Simulation summary

intermediate complex in the ligand exchange TaBr5 + AlH3 → TaHBr4 + AlH2Br in the gas phase, spin multiplicity 1, containing both the breaking and the forming bonds; PW6B95-D3(BJ)//ωB97X-D3(BJ) (remark: not checked against measurements); H − H(separated reactants) at 298 K: -138.2 kJ mol⁻¹
formation of cyclo[C(CH2CH3)(Si)CHCHCHCH]* and H* from cyclo[C(CH2CH3)(SiH)CHCHCHCH]* on the NiSi(111) facet with Ni/Si termination; optB88-vdW//rev-vdW-DF2 (remark: the same calculation in rev-vdW-DF2 missed its lab check; the surface itself rearranges); E_TS − E_IS, with the adsorbed reactant as initial state: 0.64 eV
bare Cu(111), imidazole adsorbed, 0.88 nm² cell; transition-state theory on optB88-vdW//r2SCAN+rVV10 (remark: not checked against measurements); Arrhenius E_des for intact molecular desorption at 250 °C: 0.76 eV; log10(k_des/s⁻¹) for molecular desorption at 150 °C: 7.4; log10(k_des/s⁻¹) for molecular desorption at 250 °C: 9.2; log10(k_des/s⁻¹) for molecular desorption at 350 °C: 10.4; log10(k_des/s⁻¹) for molecular desorption at 450 °C: 11.2
ZrCp(NMe2)3 adsorbed on Si(100)-(2×1), with one H on each dimer atom, coverage 0.85 per nm², intact; rev-vdW-DF2//r2SCAN+rVV10 (remark: not checked against measurements); ΔE_ads (negative means binding): -0.64 eV
polar orthorhombic hafnium dioxide (Pca21), vacancy–F defect pair (Va_Hf–F_O), most stable geometry for each charge state; DD-r2SCAN (remark: not checked against measurements); relaxation volume for q = -1, E_F at the VBM: 4.7 Å^3; V_rel (q = -1, E_F = CBM): 2.9 Å^3; slope of defect formation energy vs. (001) biaxial tensile strain, charge state -1, Fermi level at VBM: 10 meV/%; dE^f/dε under [100] uniaxial tension, charge state -1, E_F = E_V: 70 meV/%
orthorhombic Y3Rh3Ga8 (Immm), r2SCAN-optimized geometry with lattice parameters a < b < c; HSE06 + Boltzmann transport with a constant relaxation time (remark: the same calculation in r2SCAN missed its lab check on Hall coefficients for a constant mean free path; the mean Hall coefficient's sign depends on the scattering that is assumed); weak-field ordinary Hall coefficient at 295 K with the magnetic field along the a axis: -8.64 ×10⁻¹⁰ m³/C; low-field Hall coefficient R_0 for H ∥ b at T = 295 K: -0.411 ×10⁻¹⁰ m³/C; weak-field ordinary Hall constant at 295 K for a c-axis field (positive if hole-like): 0.080 ×10⁻¹⁰ m³/C; direction-averaged ordinary low-field Hall coefficient R_H at 295 K (negative for electrons): -2.99 ×10⁻¹⁰ m³/C
Si2H6* dissociation to 2 SiH3* on the Mo(110) surface covered with 2.9 (CH3)3CN per nm², 1.75 nm² of surface per periodic cell; r2SCAN+rVV10//rev-vdW-DF2 (remark: the same calculation in rev-vdW-DF2 missed its lab check on clean surfaces' barriers; it may split as it lands; the path may rise further; only an estimate, as no saddle converged); E_TS − E_IS, with the adsorbed reactant as initial state: 0.22 eV
La-doped wurtzite AlN with La on 33.3% of cation sites, (0001) growth plane, +3% biaxial strain, disorder represented by a single quasi-random Al32La16N48 supercell; GGA-PBEsol (remark: the same calculation in r2SCAN+rVV10 missed its lab check); square of the thickness-mode electromechanical coupling factor k_t: 6.5 %
atomic Mo adsorbed on Si-terminated tetragonal MoSi2(112) precovered with 7.3 Si per nm², 1.24 nm² cell; optB88-vdW//rev-vdW-DF2 (remark: the same calculation in rev-vdW-DF2 missed its lab check on clean surfaces; the search may have missed a lower arrangement of the layer); ΔE_form vs. Mo(s): 0.14 eV; E_ads − E_ads(clean surface), positive if weaker: -0.57 eV
monoclinic zirconium oxide, substitutional La on the Zr site, charge +2, spin 3/2, about C1 symmetry, nucleus: Zr with 7 O at 2.03 to 2.33 Å, 5.72 Å from the atom with the most spin; DD-PBE0 on HSE06 geometries (remark: a lower, rearranged state exists; the isotropic part lacks core polarization); b(⁹¹Zr) (axial hf coupling, A∥ = a + 2b): -1.44 MHz
4H-silicon carbide, Ir interstitial defect, total magnetization (μB): 1 for q = +2, 0 for q = +1, metastable minimum for q = +1; HSE (remark: one charge is never the lowest (negative U)); generalized coordinate change ΔQ, charge states +2/+1: 3.35 amu^½ Å; maximum ionic displacement between the +2 and +1 charge states: 0.20 Å
bare W(110) slab, tetrakis(dimethylamido)hafnium adsorbed on a full inhibitor layer of methanesulfonic acid (bound by MeSO3H → CH3SO3* + ½ H2; 6.1 per nm²), less one molecule per cell,, 1.48 nm² surface unit cell, gas-phase pressure of 10 Pa; transition-state theory on r2SCAN+rVV10 (remark: not checked against measurements; its electronic state is in doubt; with estimated vibrations); common logarithm of the fraction of sites occupied by the intact molecule at equilibrium at 250 °C, disregarding reactions: -8.3
Ni_4/α-cristobalite SiO2(101), F coverage 4.9 per nm², lowest-lying isomer found, unreacted with the support; GGA-PBEsol (remark: the same calculation in r2SCAN+rVV10 missed its lab check; an atom lies within the surface; includes the cost of raising sunken adatoms to the surface); binding energy per atom relative to isolated adatoms (positive = bound): 1.21 eV
CH3C adsorbed on Co/Si-terminated CoSi(100), 1.17 nm² of surface per periodic cell; rev-vdW-DF2 (remark: the surface itself rearranges); Φ at 8.5 adsorbates per nm²: 3.61 eV; mean Bader partial charge summed over each adsorbate, at 8.5 adsorbates per square nanometer: -1.25 e; Φ at 10.2 adsorbates per nm²: 3.56 eV; mean Bader partial charge summed over each adsorbate, at 10.2 adsorbates per square nanometer: -1.44 e
In in place of one Si atom 3.0 Å below the Si-terminated NiSi2(111) surface; BEEF-vdW on rescaled rev-vdW-DF2 geometries (remark: the same calculation in rev-vdW-DF2 missed its lab check on pure metals); E_subst for In replacing Si, with μ(In) = E(InH3, gas) − (3/2)E(H2, gas) and μ(Si) = E(solid Si) per atom: -1.11 eV; E_segr from a like site at 4.6 Å depth to this site (negative if exothermic): -0.07 eV
amorphous In-Ga-Zn oxide (In:Ga:Zn = 2:1:2), O atom (of a hydroxyl; neighbours Ga at 2.04 Å (which has 5 O), Ga at 2.07 Å (5 O), Zn at 2.13 Å (5 O); H at 0.974 Å; 0.97 Å from the defect) at interstitial H (charge +1; as a hydroxyl; nearest metals Ga at 2.3 Å, Zn at 2.4 Å, Ga at 2.5 Å, Ga at 2.9 Å and In at 3.3 Å), 1 eV broadening, energy scale calibrated to ZnO's measured peak; LAK with a full core hole on r2SCAN geometries (remark: such values missed their lab check; a learned potential made the glass; includes a lasting rearrangement of the glass); O K-edge XANES onset energy at σ = 0.25 Mb: 534.13 eV; O K-edge XAS centroid (528–548 eV): 539.58 eV; location of the 1st of 3 maxima in the O K-edge absorption cross-section: 536.2 eV; hν at the 2nd of 3 O K-edge absorption maxima: 540.5 eV; O K-edge photoabsorption peak location (no. 3 of 3): 544.5 eV
Hf2Cd (I4/mmm), r2SCAN structure; r2SCAN + SOC + Boltzmann transport with a constant mean free path (remark: not checked against measurements); relative resistivity change in a transverse magnetic field (orbital effect, averaged over three axes, B times mean free path of 100 T nm): 1.5 %; relative resistivity change in a transverse magnetic field (orbital effect, averaged over three axes, B times mean free path of 1000 T nm): 58 %; orbital Δρ/ρ (B ∥ I, three-axis average, Bℓ = 100 T nm): 0.75 %; orbital Δρ/ρ (B ∥ I, three-axis average, Bℓ = 1000 T nm): 14 %
P42/nmc tetragonal Hf0.5Zr0.5O2, Ga on 6.25% of cation sites, compensating O vacancies on 1.56% of O sites, σ = 0, single SQS configuration, Hf15Zr15Ga2O63; r²SCAN (remark: the same calculation in r2SCAN+rVV10 missed its lab check; the tetragonal cell is distorted, and is tetragonal only on average; linear only in small fields); mean static dielectric constant at fixed strain: 41.8; smallest principal component of the clamped static dielectric tensor: 19.1; intermediate principal static dielectric constant at constant strain: 46.1; largest principal low-frequency dielectric constant, clamped (fixed strain): 60.2
reaction Rh(Me-amd)(CO)2* + H* → Rh(CO)2* + HMe-amd* on Si-terminated MnP-type RhSi(011) (axes b < a < c), HMe-amd: N,N'-dimethylacetamidine, Me-amd: N,N'-dimethylacetamidinate; r2SCAN+rVV10//rev-vdW-DF2 (remark: this method puts whole depositions too far uphill); ΔE_rxn (species adsorbed separately): -0.52 eV
amorphous In-Ga-Zn oxide (In:Ga:Zn = 1:1:4), Zn atom (bonded to 5 O; to 4 O without the defect; 2.30 Å from the defect) at interstitial H (charge +1; as a hydroxyl; nearest metals Zn at 2.3 Å, Zn at 2.5 Å, Zn at 2.5 Å, In at 2.6 Å and Ga at 2.7 Å); LAK on r2SCAN geometries (remark: such values missed their lab check; a learned potential made the glass); ⁶⁷Zn NQCC (C_Q): 14.3 MHz
amorphous In-Zn oxide (In:Zn = 1:1), O atom (bonded to 2 In and 2 Zn; 3.85 Å from the defect) at interstitial H (charge -1; as H on metal; nearest metals Zn at 1.7 Å, In at 1.8 Å, Zn at 2.5 Å, In at 2.8 Å and Zn at 3.3 Å); LAK on r2SCAN geometries (remark: such values missed their lab check; a learned potential made the glass; usually not the lowest form at this charge); ¹⁷O quadrupole coupling constant (C_Q): -2.34 MHz
a-InGaZnO (In:Ga:Zn = 1:1:2), In atom (neighbours O at 2.13, 2.17, 2.20, 2.33, 2.39, 2.46 and 2.57 Å; nearest metal Ga at 3.19 Å; 4.17 Å from the defect) at an O vacancy (charge +1; the missing O was bonded to 1 In, 1 Ga and 1 Zn; nearest metals Ga at 1.6 Å, In at 2.0 Å, Zn at 2.4 Å, Zn at 3.2 Å and Zn at 3.3 Å); HSE06 on r2SCAN geometries (remark: not checked against measurements; a learned potential made the glass; this method's Ga and In couplings were 30 to 70% too small in two measured radicals; the isotropic part lacks core polarization; this form is never the stable one in HSE06); isotropic hyperfine parameter a for In-115: 93.0 MHz; ¹¹⁵In A-tensor principal value (smallest by absolute value): 92.0 MHz; principal value of A(¹¹⁵In) with the second-largest magnitude: 92.0 MHz; ¹¹⁵In HFCC (largest-magnitude principal component): 95.0 MHz
a-InGaZnO (In:Ga:Zn = 2:1:1), O atom (bonded to 3 In; 2.72 Å from the defect) at an O vacancy (charge +2; the missing O was bonded to 4 In; nearest metals In at 2.1 Å, In at 2.5 Å, In at 2.6 Å, In at 2.7 Å and Zn at 3.6 Å); r²SCAN (remark: not checked against measurements; a learned potential made the glass; without the cell's charged background, about 0.2 eV higher per unit of positive charge; with the core hole its sign may differ); O 1s BE shift (initial state only) vs. mean O BE of the defect-free film: 0.17 eV; O 1s binding energy shift in the initial-state approximation, relative to the same atom without the defect: 0.53 eV
Be-for-In substitution in a freestanding monolayer of InSe; HSE (remark: not checked against measurements); formation energy when neutral (from hcp Be and solid In): 0.97 eV